Computed values

[ωB97M-V] gas-phase reaction Ir(hfac)(CO)2 + H2 → IrH(CO)2 + Hhfac, hfac: hexafluoroacetylacetonato: size of the imaginary frequency along the reaction coordinate at the transition state = 844 cm^-1, interatomic distance of the breaking hydrogen-hydrogen bond in the transition structure = 0.965 Å, breaking Ir-O bond length in the transition state = 3.081 Å, d(O-H) of the forming bond in the transition state = 1.354 Å, d(Ir-H) of the forming bond in the transition state = 1.707 Å
[ωB97M-V] gas-phase reaction Se(NMe2)2 + NH3 → Se(NH2)(NMe2) + HNMe2: size of the imaginary frequency along the reaction coordinate at the transition state = 212 cm^-1, breaking N-H bond length in the transition state = 1.585 Å, breaking Se-N bond length in the transition state = 1.960 Å, d(N-H) of the forming bond in the transition state = 1.088 Å, d(Se-N) of the forming bond in the transition state = 2.255 Å
[PBE0-D3(BJ)] the gas-phase reaction SiH3Br → SiH2 + HBr: size of the imaginary frequency along the reaction coordinate at the transition state = 515 cm^-1, breaking Si-H bond length in the transition state = 2.323 Å, breaking Si-Br bond length in the transition state = 2.791 Å, d(Br-H) of the forming bond in the transition state = 1.447 Å
[PBE0-D3(BJ)] the gas-phase reaction SnCl3(NEt2) → SnCl3(NHEt) + C2H4: size of the imaginary frequency along the reaction coordinate at the transition state = 1238 cm^-1, breaking C-H bond length in the transition state = 1.672 Å, breaking N-C bond length in the transition state = 1.538 Å, d(N-H) of the forming bond in the transition state = 1.157 Å
[PBE0-D3(BJ)] gas-phase reaction GaCl2(NHEt) → GaCl2(NH2) + C2H4: size of the imaginary frequency along the reaction coordinate at the transition state = 931 cm^-1, breaking C-H bond length in the transition state = 1.774 Å, breaking N-C bond length in the transition state = 1.553 Å, d(N-H) of the forming bond in the transition state = 1.131 Å
[ωB97M-V] the gas-phase reaction Ga(acac) + H2O → Ga(OH) + Hacac, acac: acetylacetonato: size of the imaginary frequency along the reaction coordinate at the transition state = 543 cm^-1, breaking O-H bond length in the transition state = 1.254 Å, breaking Ga-O bond length in the transition state = 3.698 Å, d(O-H) of the forming bond in the transition state = 1.148 Å, d(Ga-O) of the forming bond in the transition state = 1.978 Å
[PBE0-D3(BJ)] gas-phase reaction TiCp2Me2 + SiH4 → TiCp2HMe + SiH3Me: size of the imaginary frequency along the reaction coordinate at the transition state = 121 cm^-1, breaking Si-H bond length in the transition state = 1.540 Å, breaking Ti-C bond length in the transition state = 2.428 Å, d(Ti-H) of the forming bond in the transition state = 1.778 Å, d(C-Si) of the forming bond in the transition state = 2.295 Å
[PBE0-D3(BJ)] gas-phase reaction InCl2(NMe2) → InHCl2 + MeN=CH2: size of the imaginary frequency along the reaction coordinate at the transition state = 890 cm^-1, breaking C-H bond length in the transition state = 1.613 Å, breaking In-N bond length in the transition state = 2.197 Å, d(In-H) of the forming bond in the transition state = 1.916 Å
[PBE0-D3(BJ)] the gas-phase reaction Hf(OMe)3(OEt) → Hf(OH)(OMe)3 + C2H4: size of the imaginary frequency along the reaction coordinate at the transition state = 1984 cm^-1, breaking C-H bond length in the transition state = 1.406 Å, breaking O-C bond length in the transition state = 1.860 Å, d(O-H) of the forming bond in the transition state = 1.251 Å
[PBE0-D3(BJ)] gas-phase reaction SiCl3CH2CHCH2 → CH2CHCH2Cl + SiCl2: size of the transition state's single imaginary frequency = 317 cm^-1, Si-Cl bond length in the transition state (breaking bond) = 2.39 Å, Si-C bond length in the transition state (breaking bond) = 3.287 Å, C–Cl distance in the transition state, forming bond = 2.033 Å
[PBE0-D3(BJ)] the gas-phase reaction Si(nPr)4 → SiH(nPr)3 + propene: size of the imaginary frequency along the reaction coordinate at the transition state = 789 cm^-1, breaking C-H bond length in the transition state = 1.434 Å, breaking Si-C bond length in the transition state = 2.292 Å, d(Si-H) of the forming bond in the transition state = 1.622 Å
[PBE0-D3(BJ)] gas-phase reaction MoCl5 + HF → MoFCl4 + HCl: size of the imaginary frequency along the reaction coordinate at the transition state = 640 cm^-1, breaking F-H bond length in the transition state = 1.208 Å, breaking Mo-Cl bond length in the transition state = 2.597 Å, d(Cl-H) of the forming bond in the transition state = 1.492 Å, d(Mo-F) of the forming bond in the transition state = 2.055 Å
[PBE0-D3(BJ)] the gas-phase reaction Hf(NEt2)4 → Hf(NHEt)(NEt2)3 + C2H4: size of the imaginary frequency along the reaction coordinate at the transition state = 1010 cm^-1, breaking C-H bond length in the transition state = 1.701 Å, breaking N-C bond length in the transition state = 1.530 Å, d(N-H) of the forming bond in the transition state = 1.158 Å
[PBE0-D3(BJ)] gas-phase reaction SnCl3(OEt) → SnHCl3 + MeCHO: size of the imaginary frequency along the reaction coordinate at the transition state = 775 cm^-1, breaking C-H bond length in the transition state = 1.563 Å, breaking Sn-O bond length in the transition state = 2.176 Å, d(Sn-H) of the forming bond in the transition state = 1.864 Å
[PBE0-D3(BJ)] gas-phase reaction GaH2Ph → GaH + C6H6: size of the imaginary frequency along the reaction coordinate at the transition state = 1257 cm^-1, breaking Ga-H bond length in the transition state = 1.551 Å, breaking Ga-C bond length in the transition state = 2.233 Å, d(C-H) of the forming bond in the transition state = 1.682 Å
[PBE0-D3(BJ)] the gas-phase reaction CoCl2(tmeda) + SiH4 → CoHCl(tmeda) + SiH3Cl, tmeda: tetramethylethylenediamine: size of the imaginary frequency along the reaction coordinate at the transition state = 192 cm^-1, breaking Si-H bond length in the transition state = 1.627 Å, breaking Co-Cl bond length in the transition state = 2.866 Å, d(Co-H) of the forming bond in the transition state = 1.719 Å, d(Cl-Si) of the forming bond in the transition state = 2.318 Å
[ωB97M-V] gas-phase reaction Ga(OtBu)3 + HF → GaF(OtBu)2 + tBuOH: size of the imaginary frequency along the reaction coordinate at the transition state = 243 cm^-1, breaking F-H bond length in the transition state = 1.052 Å, breaking Ga-O bond length in the transition state = 1.865 Å, d(O-H) of the forming bond in the transition state = 1.371 Å, d(Ga-F) of the forming bond in the transition state = 2.125 Å
[PBE0-D3(BJ)] gas-phase reaction AsEt3 + HF → AsEt2F + C2H6: size of the imaginary frequency along the reaction coordinate at the transition state = 761 cm^-1, breaking F-H bond length in the transition state = 1.367 Å, breaking As-C bond length in the transition state = 2.452 Å, d(C-H) of the forming bond in the transition state = 1.240 Å, d(As-F) of the forming bond in the transition state = 2.230 Å
[PBE0-D3(BJ)] gas-phase reaction Bi(NMe2)3 + H2O → Bi(NMe2)2(OH) + HNMe2: size of the imaginary frequency along the reaction coordinate at the transition state = 820 cm^-1, breaking O-H bond length in the transition state = 1.270 Å, breaking Bi-N bond length in the transition state = 2.300 Å, d(N-H) of the forming bond in the transition state = 1.215 Å, d(Bi-O) of the forming bond in the transition state = 2.591 Å
[PBE0-D3(BJ)] gas-phase reaction SiMe3(nPr) → SiHMe3 + propene: size of the imaginary frequency along the reaction coordinate at the transition state = 650 cm^-1, breaking C-H bond length in the transition state = 1.731 Å, breaking Si-C bond length in the transition state = 2.305 Å, d(Si-H) of the forming bond in the transition state = 1.628 Å
[PBE0-D3(BJ)] the gas-phase reaction Ga(NiPr2)3 → Ga(NHiPr)(NiPr2)2 + propene: size of the imaginary frequency along the reaction coordinate at the transition state = 927 cm^-1, breaking C-H bond length in the transition state = 1.677 Å, breaking N-C bond length in the transition state = 1.594 Å, d(N-H) of the forming bond in the transition state = 1.138 Å
[PBE0-D3(BJ)] gas-phase reaction RuCpEt(CO)2 + H2O → RuCp(OH)(CO)2 + C2H6: size of the imaginary frequency along the reaction coordinate at the transition state = 924 cm^-1, breaking O-H bond length in the transition state = 1.404 Å, breaking Ru-C bond length in the transition state = 2.359 Å, d(C-H) of the forming bond in the transition state = 1.281 Å, d(Ru-O) of the forming bond in the transition state = 2.122 Å
[PBE0-D3(BJ)] the gas-phase reaction Ru(allyl)2(CO)2 + H2 → Ru(allyl)H(CO)2 + propene: size of the imaginary frequency along the reaction coordinate at the transition state = 941 cm^-1, interatomic distance of the breaking hydrogen-hydrogen bond in the transition structure = 1.063 Å, breaking Ru-C bond length in the transition state = 2.286 Å, d(C-H) of the forming bond in the transition state = 1.579 Å, d(Ru-H) of the forming bond in the transition state = 1.675 Å
[PBE0-D3(BJ)] gas-phase reaction NiI2 + SiH4 → NiHI + SiH3I: size of the imaginary frequency along the reaction coordinate at the transition state = 117 cm^-1, breaking Si-H bond length in the transition state = 1.821 Å, breaking Ni-I bond length in the transition state = 2.559 Å, d(Ni-H) of the forming bond in the transition state = 1.564 Å, d(I-Si) of the forming bond in the transition state = 2.661 Å